Calculated properties

Calculations on V-doped InGaZnO4 (R3m, 11.1% of Zn sites substituted, 1.4×10²¹ cm⁻³) (gallium and zinc occupying different crystal layers, neutral dopant superlattice, r2SCAN cell parameters of the undoped host, SOC excluded) with HSE06 on r²SCAN geometries (remark: not checked against measurements) yield a mean energy of the majority-spin V d level in the conduction band above the valence band edge of 5.82 eV, an onset of the majority-spin V d-derived states in the conduction band above the VBM of 5.73 eV, a majority-spin V d CB resonance, upper edge above Ev of 5.90 eV, a filling fraction of the majority-spin V d state in the conduction band of 0.0 % and a V weight of the majority-spin V d level in the conduction band of 73 %.
Calculations on the second transition structure in the reaction where the H2F3⁻ anion cleaves the Si–N bond of Si(NHSiH3)(OH)2–NHSiH3 (a molecular model of silicon nitride) in water (3 further explicit waters, etchant at 1 mol/L, associative path; at this point: Si-N breaks) with ωB97M-V/SMD//B3LYP-D4 yield a Wiberg bond order (WBO) of the silicon–nitrogen bond to the leaving group of 0.08, a central Si atomic charge (IAO) of 1.92 e and an IAO atomic charge on the departing N atom of -1.01 e.
With binary-encounter-Bethe (BEB) theory on G0W0 levels//ωB97X-D3(BJ), we obtain for gaseous CH2Ph (name: benzyl radical) (remark: this method missed its lab check) a peak total electron-impact ionisation cross-section of 17.0 Å².
With harmonic transition-state theory on rev-vdW-DF2, we obtain for the reaction Ni(tmeda)Cl2* → Ni(CH3N(CH2)CH2CH2N(CH3)CH3)Cl2* + H* on Ni/Si-terminated NiSi(111) precovered with 3.9 I per nm² (1.54 nm² cell, tmeda: tetramethylethylenediamine) (remark: this method missed its lab check on clean surfaces' barriers; the barrier may be too high, as the path starts above the reactants' lowest state; the barrier may be too low, as DFT didn't follow the whole path; any barrier to entering the layer is left out; may be too fast, as any rise to the separated fragments isn't counted) a log10 of the reactive sticking coefficient at 300 °C, neglecting site blocking by the layer of -5.7.
With r2SCAN, we obtain for an O atom (bonded to 3 Ga; 3.97 Å from the defect) at interstitial H (charge +1; as a hydroxyl; nearest metals Ga at 2.4 Å, Ga at 2.5 Å, Ga at 2.7 Å, Ga at 3.1 Å and Ga at 3.4 Å) in amorphous Ga-Zn-O with Ga:Zn = 5:1 (remark: such values missed their lab check; a learned potential made the glass; includes a lasting rearrangement of the glass) a ¹⁷O NMR quadrupolar coupling parameter C_Q of 4.62 MHz and an electric-field-gradient (EFG) asymmetry η of 0.40.
With PBE0-D3(BJ) on r²SCAN+rVV10 geometries, we obtain for the reaction Sc-O + HF → Sc-F + H-O of one molecule with one Sc-O bond in vitreous Sc2O3 (site picked for a low product: 2.11 Å bond, attacked Sc coordinated by 6 O, leaving O coordinated by 4 Sc at 101°, 104°, 113° to the bond) (remark: the same calculation in r2SCAN+rVV10 missed its lab check on reaction energies; a learned potential made the glass; other bonds change too; the search is unsure in glasses with a metal; the molecule falls apart with no barrier; the attacked bond doesn't fully break) a ΔrE relative to the infinitely separated molecule and glass, negative if exoergic of -1.85 eV.
Calculations on an In atom (with a share of the trapped electrons; neighbours O at 2.24, 2.24, 2.27, 2.35 and 2.36 Å; nearest metal In at 2.97 Å; 2.15 Å from the defect) at an O vacancy (charge 0; the missing O was bonded to 4 In; nearest metals In at 1.6 Å, In at 2.2 Å, In at 2.2 Å, In at 2.6 Å and In at 3.6 Å) in amorphous In-Ga-O with In:Ga = 2:1 with r²SCAN ΔSCF (remark: not checked against measurements; a learned potential made the glass) yield an In 3d core-level binding energy shift relative to the In average in the defect-free film of 0.01 eV.
Calculations on an interstitial Au atom in ordered inverse spinel Zn2SnO4 in P4_122, No. 91 (at the chemical-potential limit giving the lowest formation energy, Δμ(Au) = 0 eV (elemental reference)) with r²SCAN with HSE06 band edges (remark: a lower state may be missing; the guest may have taken a host atom's site; an unsure finite-size correction; not checked against measurements) yield a formation energy at the VBM for charge state +5 of -1.71 eV, a formation energy at the VBM for charge state +4 of -1.44 eV and a formation energy at the VBM for charge state +3 of -0.55 eV.
Calculations on the removal of one surface atom as SiF4(g) on rearranged form of bare C54-TiSi2(001), after adsorbing 23.0 F per nm² (1.57 nm² surface cell) with r²SCAN+rVV10 (remark: not checked against measurements; a rebuilt layer, which a real surface needn't reach; an upper bound; its electronic state is in doubt; r2SCAN+rVV10's magnetism here may be an artefact) yield a ΔE_rem (minimum over sites found, any ligands supplied by the surface) of 0.93 eV.
Calculations on an ordered alloy formed by replacing 1 out of every 8 Ti atoms with Ir in TiN in Fm-3m, No. 225 (neutral Ti7IrN8 cell of symmetry Fm-3m, in tension along [100], other stresses relaxed) with RPBE yield a true stress at 1% elongation of 1.78 GPa, a true stress at 1.38% elongation of 1.90 GPa, a true stress at 1.75% elongation of 2.04 GPa, a true stress at 2.5% elongation of 2.55 GPa, a true stress at 5% elongation of 4.95 GPa and a true stress at 7.5% elongation of 7.07 GPa.
Calculations on Ca on Ga's site next to Sc on Ga's site in wurtzite GaN in P63mc (charge +1, spin 1, about Cs symmetry, nucleus: Ga with 4 N at 1.91 to 1.99 Å, 1.99 Å from the atom with the most spin, mean of 2 alike) with DD-PBE0 on HSE06 geometries yield an e²qQ/h for ⁶⁹Ga of 24.6 MHz and an integrated spin magnetization in the atom's Voronoi volume of -0.005 electrons.
Calculations on the ligand transfer F* + Zn(CH3)2 → CH3* + ZnF(CH3), which hands CH3 to a top Al atom (originally bonded to 2 O and 2 F) on fluorinated α-Al2O3(0001) with 10.2×10¹⁴ F/cm² (1.37 nm² surface cell) with r²SCAN+rVV10 (remark: the starting site has a lower form) yield a length of the newly formed C-Al bond in the product of 1.91 Å.
With rev-vdW-DF2 on r²SCAN+rVV10 geometries, we obtain for one He atom in vitreous CaMgSi2O6 (most stable location in one simulation box, center-to-nearest-atom distance in undisturbed glass: 2.59 Å, shortest contact: He···Ca 2.60 Å) (remark: not checked against measurements; a learned potential made the glass) a solution energy (relative to the free gas, negative if bound) of 0.07 eV.
Calculations on those unreacted O-H bonds that were held in place (2 per cell) around the step O-H* + HfCl4 → O-HfCl3* + HCl on hydroxylated bixbyite In2O3(111), with 3.4 bridging OH per nm² (1.8 nm² cell) with finite-field PBEsol (remark: not checked against measurements; the product may have lower forms; each bond is taken as a local mode) yield a sum of the infrared intensities of their stretching vibrations after the step, for light polarized along the surface normal of 34 km/mol.
With r²SCAN molecular dynamics, we obtain for the recoil ejection of H from the surface of 4H-SiC(0001), with one OH on each top Si atom (kick along the outward normal to the H atom, which has 1 H-O bond to the surface and is outermost, 0.98 nm² cell at 0 K, one trajectory after a recoil of 6.218 eV) a restoring force F acting on the recoiling H atom at 1.63 fs of 5.29 eV/Å, a restoring force F acting on the recoiling H atom at 3.71 fs of 5.26 eV/Å, a restoring force F acting on the recoiling H atom at 8.23 fs of 1.05 eV/Å, a restoring force F acting on the recoiling H atom at 16.05 fs of -0.03 eV/Å, a restoring force F acting on the recoiling H atom at 23.72 fs of 0.03 eV/Å and a restoring force F acting on the recoiling H atom at 32.22 fs of 0.02 eV/Å.
Calculations on an ordered monolayer of the amine C8H19N (R-NH2 → RNH2*, R = octyl) on pristine Al(111) (molecules packed at 4.15 per nm², 2 to a cell) with rev-vdW-DF2 (remark: this kind of calculation missed its lab check; such tilts were far too large) yield an average angle between the molecular tails and the surface normal of 42.5 °.